{"compound": "YCu2O4", "space_group": "C2/c", "method": "r2SCAN+U", "bulk modulus B [GPa]": 173}
{"compound": "BaSrScO3Cl", "space_group": "P-421m", "method": "r2SCAN", "total magnetic moment per atom [Bohr magnetons per atom]": 0.00}
{"compound": "Zn₆As₃Br₂Cl", "space_group": "Pbam, #55", "system": "Zn-site Li (LiZn)", "method": "the study of a defect (r2SCAN+rVV10, against HSE06's band edges)", "impurity formation energy for a Fermi level at the center of the band gap [eV]": 1.60}
{"compound": "high-pressure monoclinic niobium trisulfide", "method": "r2SCAN+rVV10", "modulus of elasticity in shear [GPa]": 31, "modulus of elasticity [GPa]": 75}
{"compound": "Al₃SiTe₂", "space_group": "R3m, #160", "system": "(0001) surface", "method": "r2SCAN+rVV10", "surface energy [J/m2]": 0.14}
{"compound": "olivine-type CaMgGeO₄", "method": "r2SCAN", "total magnetic moment per atom [Bohr magnetons per atom]": 0.00}
{"compound": "SrPbTe₂", "space_group": "P4/mmm, #123", "system": "(110) surface", "method": "r2SCAN+rVV10", "ionisation energy [eV]": 4.67}
{"compound": "Na₂Ra₂BaHgAs₂S₂", "space_group": "P-3m1, #164", "method": "r2SCAN", "volume per atom [Å³/atom]": 32.9}
{"compound": "CdGa₄", "space_group": "I4/m, #87", "method": "r2SCAN+rVV10", "density [g/cm^3]": 7.04, "energy relative to competing phases [meV per atom]": 134, "cohesive energy [eV atom⁻¹]": 2.56, "electronic DOS g(EF) [per eV per atom]": 0.32}
{"compound": "Mg₂InPSe₂", "space_group": "P6₃mc, #186", "method": "HSE06", "computed band gap Eg [eV]": 2.46}
{"compound": "Sr₄Nb₅O₁₅", "space_group": "C2/m, #12", "method": "r2SCAN", "density [g/cm^3]": 5.45, "energy relative to competing phases [meV per atom]": 1, "cohesive energy [eV atom⁻¹]": 6.54, "electronic DOS g(EF) [per eV per atom]": 0.21}
{"compound": "La₂ZnSiN₄", "space_group": "I-4, #82", "system": "(101) surface", "method": "r2SCAN", "remark": "perhaps lowered by a distortion", "surface energy [J/m2]": 0.93}